Simulation summary

1. InGaZnO$_{4}$ (amorphous, low density, 5.24 g/cm³), O atom (bonded to 2 In and 1 Ga; to 2 In, 1 Ga and 1 Zn without the defect; 3.73 Å from the defect) at interstitial H (charge +1; as a hydroxyl; nearest metals In at 2.8 Å, Zn at 2.9 Å, In at 3.0 Å, Zn at 3.0 Å and In at 3.1 Å): LAK on r²SCAN geometries (remark: such values missed their lab check; a learned potential made the glass; includes a lasting rearrangement of the glass) ¹⁷O C_Q 4.84 MHz